Computed values

Q: What does rev-vdW-DF2 give for Nb3TaVN5 [Cm] (remark: doubtful: it includes the strain energy of another functional's geometry)?
A: The energy of mixing from Nb3V2N5 and Nb3Ta2N5 in the Cm structure is 7.038 meV/atom.